[r2SCAN + T-matrix and Boltzmann transport] 4H-SiC (P63mc), interstitial H, 4H polytype, charge -1, no free-carrier scattering, 1e20 defects/cm³ (remark: this method missed its lab check on dopants that give free carriers; the defect's scattering is probably a little low): mean defect scattering rate of 2 THz phonons = 0.12 ns⁻¹, mean defect scattering rate of 3 THz phonons = 0.65 ns⁻¹, mean defect scattering rate of 4 THz phonons = 2.5 ns⁻¹, mean defect scattering rate of 6 THz phonons = 44 ns⁻¹, mean defect scattering rate of 8 THz phonons = 130 ns⁻¹, mean defect scattering rate of 12 THz phonons = 48 ns⁻¹
[PBEsol (partly with r2SCAN force constants) + T-matrix and Boltzmann transport] AlN (aluminum nitride), point defect Ni_{i}, neutral, 1e20 defects/cm³ (remark: the same calculation in r2SCAN missed its lab check): mean defect scattering rate of 2 THz phonons = 1.1 ns⁻¹, mean defect scattering rate of 3 THz phonons = 10 ns⁻¹, mean defect scattering rate of 4 THz phonons = 130 ns⁻¹, mean defect scattering rate of 6 THz phonons = 77 ns⁻¹, mean defect scattering rate of 8 THz phonons = 100 ns⁻¹, mean defect scattering rate of 12 THz phonons = 95 ns⁻¹
[HSE06 (partly with r2SCAN force constants) + T-matrix and Boltzmann transport] bixbyite indium(III) oxide, point defect Sn_{In}, S6-symmetric In site, charge +1, no free-carrier scattering, 1e20 defects/cm³ (remark: the same calculation in r2SCAN missed its lab check on dopants that give free carriers; the defect's scattering is probably a little low): mean defect scattering rate of 0.5 THz phonons = 0.0016 ns⁻¹, mean defect scattering rate of 1 THz phonons = 0.024 ns⁻¹, mean defect scattering rate of 1.5 THz phonons = 0.13 ns⁻¹, mean defect scattering rate of 2 THz phonons = 0.43 ns⁻¹, mean defect scattering rate of 3 THz phonons = 4.5 ns⁻¹, mean defect scattering rate of 4 THz phonons = 14 ns⁻¹
[PBEsol (partly with r2SCAN force constants) + T-matrix and Boltzmann transport] ZnInGaO4 (indium gallium zinc oxide) (R3m, no. 160), point defect Co_{Ga}, ordered model, neutral, 2 unpaired electrons, 1e20 defects/cm³ (remark: the same calculation in r2SCAN missed its lab check; leaves out scattering by the defect's spin or reorientation; the real, disordered material conducts heat much less well): mean defect scattering rate of 0.5 THz phonons = 0.0023 ns⁻¹, mean defect scattering rate of 1 THz phonons = 0.030 ns⁻¹, mean defect scattering rate of 1.5 THz phonons = 0.14 ns⁻¹, mean defect scattering rate of 2 THz phonons = 0.42 ns⁻¹, mean defect scattering rate of 3 THz phonons = 7.5 ns⁻¹, mean defect scattering rate of 4 THz phonons = 7.8 ns⁻¹
[PBEsol (partly with r2SCAN force constants) + T-matrix and Boltzmann transport] wurtzite GaN (P63mc), interstitial Cu, charge +1, no free-carrier scattering, 1e20 defects/cm³ (remark: the same calculation in r2SCAN missed its lab check on dopants that give free carriers; the defect's scattering is probably a little low): mean defect scattering rate of 1 THz phonons = 0.089 ns⁻¹, mean defect scattering rate of 1.5 THz phonons = 0.65 ns⁻¹, mean defect scattering rate of 2 THz phonons = 3.7 ns⁻¹, mean defect scattering rate of 3 THz phonons = 80 ns⁻¹, mean defect scattering rate of 4 THz phonons = 82 ns⁻¹, mean defect scattering rate of 6 THz phonons = 88 ns⁻¹
[r2SCAN + T-matrix and Boltzmann transport] Si (silicon), vanadium substitutional, charge -1, 2 unpaired electrons, no free-carrier scattering, 1e20 defects/cm³ (remark: this method missed its lab check on dopants that give free carriers; leaves out scattering by the defect's spin or reorientation): mean defect scattering rate of 1 THz phonons = 0.19 ns⁻¹, mean defect scattering rate of 1.5 THz phonons = 1.1 ns⁻¹, mean defect scattering rate of 2 THz phonons = 4.4 ns⁻¹, mean defect scattering rate of 3 THz phonons = 200 ns⁻¹, mean defect scattering rate of 4 THz phonons = 200 ns⁻¹, mean defect scattering rate of 6 THz phonons = 110 ns⁻¹
[HSE06 (partly with r2SCAN force constants) + T-matrix and Boltzmann transport] corundum (aluminum oxide), point defect N_{i}, charge -3, no free-carrier scattering, 1e20 defects/cm³ (remark: the same calculation in r2SCAN missed its lab check on dopants that give free carriers; the defect's scattering is probably a little low): mean defect scattering rate of 2 THz phonons = 1.2 ns⁻¹, mean defect scattering rate of 3 THz phonons = 7.4 ns⁻¹, mean defect scattering rate of 4 THz phonons = 44 ns⁻¹, mean defect scattering rate of 6 THz phonons = 300 ns⁻¹, mean defect scattering rate of 8 THz phonons = 230 ns⁻¹, mean defect scattering rate of 12 THz phonons = 270 ns⁻¹
[PBEsol (partly with r2SCAN force constants) + T-matrix and Boltzmann transport] diamond (carbon), point defect Cl_{C}, charge +2, 1 unpaired electron, no free-carrier scattering, 1e20 defects/cm³ (remark: the same calculation in r2SCAN missed its lab check on dopants that give free carriers; leaves out scattering by the defect's spin or reorientation; from a small supercell, whose images affect the defect strongly; the force constants are rough): mean defect scattering rate of 4 THz phonons = 38 ns⁻¹, mean defect scattering rate of 6 THz phonons = 110 ns⁻¹, mean defect scattering rate of 8 THz phonons = 47 ns⁻¹, mean defect scattering rate of 12 THz phonons = 310 ns⁻¹, mean defect scattering rate of 16 THz phonons = 200 ns⁻¹, mean defect scattering rate of 24 THz phonons = 140 ns⁻¹
[r2SCAN + T-matrix and Boltzmann transport] monoclinic gallium(III) oxide, point defect Na_{Ga}, octahedral Ga site, charge -2, no free-carrier scattering, 1e20 defects/cm³ (remark: this method missed its lab check on dopants that give free carriers; the defect's scattering is probably a little low; the longest shear waves are probably too slow): mean defect scattering rate of 1 THz phonons = 0.32 ns⁻¹
[PBEsol (partly with r2SCAN force constants) + T-matrix and Boltzmann transport] AlAs (aluminum arsenide), vanadium substitutional on Al, neutral, 2 unpaired electrons, 1e20 defects/cm³ (remark: the same calculation in r2SCAN missed its lab check; leaves out scattering by the defect's spin or reorientation): mean defect scattering rate of 0.5 THz phonons = 0.020 ns⁻¹, mean defect scattering rate of 1 THz phonons = 0.38 ns⁻¹, mean defect scattering rate of 1.5 THz phonons = 2.6 ns⁻¹, mean defect scattering rate of 2 THz phonons = 18 ns⁻¹, mean defect scattering rate of 3 THz phonons = 38 ns⁻¹, mean defect scattering rate of 4 THz phonons = 33 ns⁻¹
[r2SCAN + T-matrix and Boltzmann transport] ZnO (zinc(II) oxide), point defect Zr_{Zn}, charge +2, no free-carrier scattering, 1e20 defects/cm³ (remark: this method missed its lab check on dopants that give free carriers; the defect's scattering is probably a little low; the change in the bonds probably reaches beyond the atoms calculated): mean defect scattering rate of 1.5 THz phonons = 110 ns⁻¹, mean defect scattering rate of 2 THz phonons = 32 ns⁻¹, mean defect scattering rate of 3 THz phonons = 46 ns⁻¹, mean defect scattering rate of 4 THz phonons = 36 ns⁻¹
[HSE06 (partly with r2SCAN force constants) + T-matrix and Boltzmann transport] zinc-blende boron phosphide (F-43m, no. 216), point defect Mg_{i}, charge +2, no free-carrier scattering, 1e20 defects/cm³ (remark: the same calculation in r2SCAN missed its lab check on dopants that give free carriers; from a small supercell, whose images affect the defect strongly): mean defect scattering rate of 1.5 THz phonons = 0.045 ns⁻¹, mean defect scattering rate of 2 THz phonons = 0.15 ns⁻¹, mean defect scattering rate of 3 THz phonons = 0.83 ns⁻¹, mean defect scattering rate of 4 THz phonons = 3.1 ns⁻¹, mean defect scattering rate of 6 THz phonons = 29 ns⁻¹, mean defect scattering rate of 8 THz phonons = 99 ns⁻¹
[PBEsol (partly with r2SCAN force constants) + T-matrix and Boltzmann transport] InP (indium(III) phosphide), point defect Ge_{In}, charge +1, no free-carrier scattering, 1e20 defects/cm³ (remark: the same calculation in r2SCAN missed its lab check on dopants that give free carriers; the defect's scattering is probably a little low): mean defect scattering rate of 0.5 THz phonons = 0.020 ns⁻¹, mean defect scattering rate of 1 THz phonons = 0.54 ns⁻¹, mean defect scattering rate of 1.5 THz phonons = 7.7 ns⁻¹, mean defect scattering rate of 2 THz phonons = 38 ns⁻¹, mean defect scattering rate of 3 THz phonons = 38 ns⁻¹
[r2SCAN + T-matrix and Boltzmann transport] cubic BAs (F-43m), Cl on As's site, neutral, 2 unpaired electrons, 1e20 defects/cm³ (remark: this method missed its lab check; leaves out scattering by the defect's spin or reorientation): mean defect scattering rate of 1.5 THz phonons = 0.70 ns⁻¹, mean defect scattering rate of 2 THz phonons = 2.4 ns⁻¹, mean defect scattering rate of 3 THz phonons = 19 ns⁻¹, mean defect scattering rate of 4 THz phonons = 86 ns⁻¹, mean defect scattering rate of 6 THz phonons = 59 ns⁻¹, mean defect scattering rate of 8 THz phonons = 52 ns⁻¹
[PBEsol (partly with r2SCAN force constants) + T-matrix and Boltzmann transport] BN (boron nitride) (F-43m, no. 216), nitrogen vacancies, charge +3, no free-carrier scattering, 1e20 defects/cm³ (remark: the same calculation in r2SCAN missed its lab check on dopants that give free carriers; the defect's scattering is probably a little low; a lower structure may have been missed; this charge state may not be the stable one): mean defect scattering rate of 3 THz phonons = 0.55 ns⁻¹, mean defect scattering rate of 4 THz phonons = 1.8 ns⁻¹, mean defect scattering rate of 6 THz phonons = 9.9 ns⁻¹, mean defect scattering rate of 8 THz phonons = 33 ns⁻¹, mean defect scattering rate of 12 THz phonons = 160 ns⁻¹, mean defect scattering rate of 16 THz phonons = 230 ns⁻¹
[r2SCAN + T-matrix and Boltzmann transport] wurtzite beryllia (P63mc, no. 186), point defect C_{Be}, charge +2, no free-carrier scattering, 1e20 defects/cm³ (remark: this method missed its lab check on dopants that give free carriers; the defect's scattering is probably a little low): mean defect scattering rate of 3 THz phonons = 0.21 ns⁻¹, mean defect scattering rate of 4 THz phonons = 0.80 ns⁻¹, mean defect scattering rate of 6 THz phonons = 6.5 ns⁻¹, mean defect scattering rate of 8 THz phonons = 37 ns⁻¹, mean defect scattering rate of 12 THz phonons = 170 ns⁻¹, mean defect scattering rate of 16 THz phonons = 220 ns⁻¹
[PBEsol (partly with r2SCAN force constants) + T-matrix and Boltzmann transport] zinc-blende Ge0.5Si0.5, point defect Ca_{Si}, ordered model, neutral, Ca relaxed off the site, 1e20 defects/cm³ (remark: the same calculation in r2SCAN missed its lab check; rough, as its electronic state depends on the k-points; the real, disordered material conducts heat much less well; rough, as an atom is too loosely held to be harmonic; rough, as it relaxed to another structure than r2SCAN's; that move may be an artifact of one k-point; rough, as its distortion may be an artifact of one k-point; sensitive to a small gap between the defect's levels): mean defect scattering rate of 0.5 THz phonons = 0.63 ns⁻¹, mean defect scattering rate of 1 THz phonons = 27 ns⁻¹, mean defect scattering rate of 1.5 THz phonons = 300 ns⁻¹, mean defect scattering rate of 2 THz phonons = 160 ns⁻¹, mean defect scattering rate of 3 THz phonons = 150 ns⁻¹, mean defect scattering rate of 4 THz phonons = 120 ns⁻¹
[r2SCAN + T-matrix and Boltzmann transport] MgO (magnesia), point defect Ge_{Mg}, neutral, 1e20 defects/cm³ (remark: this method missed its lab check): mean defect scattering rate of 2 THz phonons = 0.62 ns⁻¹, mean defect scattering rate of 3 THz phonons = 6.5 ns⁻¹, mean defect scattering rate of 4 THz phonons = 170 ns⁻¹, mean defect scattering rate of 6 THz phonons = 92 ns⁻¹, mean defect scattering rate of 8 THz phonons = 100 ns⁻¹, mean defect scattering rate of 12 THz phonons = 140 ns⁻¹
[HSE06 (partly with r2SCAN force constants) + T-matrix and Boltzmann transport] GaAs (gallium(III) arsenide), point defect Cl_{As}, neutral, Cl relaxed off the site, 1e20 defects/cm³ (remark: the same calculation in r2SCAN missed its lab check; rough, as an atom is too loosely held to be harmonic): mean defect scattering rate of 0.5 THz phonons = 1.6 ns⁻¹, mean defect scattering rate of 1 THz phonons = 260 ns⁻¹, mean defect scattering rate of 1.5 THz phonons = 64 ns⁻¹, mean defect scattering rate of 2 THz phonons = 96 ns⁻¹, mean defect scattering rate of 3 THz phonons = 88 ns⁻¹, mean defect scattering rate of 4 THz phonons = 180 ns⁻¹
[r2SCAN + T-matrix and Boltzmann transport] InN (indium(III) nitride), point defect P_{In}, charge +2, no free-carrier scattering, 1e20 defects/cm³ (remark: this method missed its lab check on dopants that give free carriers; the defect's scattering is probably a little low): mean defect scattering rate of 0.5 THz phonons = 0.016 ns⁻¹, mean defect scattering rate of 1 THz phonons = 0.27 ns⁻¹, mean defect scattering rate of 1.5 THz phonons = 1.7 ns⁻¹, mean defect scattering rate of 2 THz phonons = 7.4 ns⁻¹, mean defect scattering rate of 3 THz phonons = 61 ns⁻¹, mean defect scattering rate of 4 THz phonons = 86 ns⁻¹
[HSE06 (partly with r2SCAN force constants) + T-matrix and Boltzmann transport] InAs (indium(III) arsenide), point defect Li_{In}, charge -2, no free-carrier scattering, 1e20 defects/cm³ (remark: the same calculation in r2SCAN missed its lab check on dopants that give free carriers; the defect's scattering is probably a little low; the change in the bonds probably reaches beyond the atoms calculated): mean defect scattering rate of 0.5 THz phonons = 0.19 ns⁻¹, mean defect scattering rate of 1 THz phonons = 5.3 ns⁻¹, mean defect scattering rate of 1.5 THz phonons = 40 ns⁻¹, mean defect scattering rate of 2 THz phonons = 70 ns⁻¹
[r2SCAN + T-matrix and Boltzmann transport] monoclinic HfO2 (P21/c), Mg on Hf's site, charge -2, no free-carrier scattering, 1e20 defects/cm³ (remark: this method missed its lab check on dopants that give free carriers; the defect's scattering is probably a little low; the host's anharmonic force constants fit less well than usual): mean defect scattering rate of 1.5 THz phonons = 5.3 ns⁻¹, mean defect scattering rate of 2 THz phonons = 19 ns⁻¹, mean defect scattering rate of 3 THz phonons = 47 ns⁻¹, mean defect scattering rate of 4 THz phonons = 65 ns⁻¹, mean defect scattering rate of 6 THz phonons = 77 ns⁻¹, mean defect scattering rate of 8 THz phonons = 92 ns⁻¹
[PBEsol (partly with r2SCAN force constants) + T-matrix and Boltzmann transport] beta-silicon nitride, point defect P_{Si}, charge +1, no free-carrier scattering, 1e20 defects/cm³ (remark: the same calculation in r2SCAN missed its lab check on dopants that give free carriers; the defect's scattering is probably a little low; this method makes the pure crystal's conductivity far too high): mean defect scattering rate of 2 THz phonons = 0.049 ns⁻¹, mean defect scattering rate of 3 THz phonons = 0.45 ns⁻¹, mean defect scattering rate of 4 THz phonons = 0.70 ns⁻¹, mean defect scattering rate of 6 THz phonons = 4.3 ns⁻¹, mean defect scattering rate of 8 THz phonons = 14 ns⁻¹, mean defect scattering rate of 12 THz phonons = 24 ns⁻¹
[r2SCAN + T-matrix and Boltzmann transport] zinc-blende GaSb (F-43m), Mg on Ga's site, charge -1, no free-carrier scattering, 1e20 defects/cm³ (remark: this method missed its lab check on dopants that give free carriers; the defect's scattering is probably a little low): mean defect scattering rate of 0.5 THz phonons = 0.076 ns⁻¹, mean defect scattering rate of 1 THz phonons = 2.0 ns⁻¹, mean defect scattering rate of 1.5 THz phonons = 31 ns⁻¹, mean defect scattering rate of 2 THz phonons = 26 ns⁻¹, mean defect scattering rate of 3 THz phonons = 4.0 ns⁻¹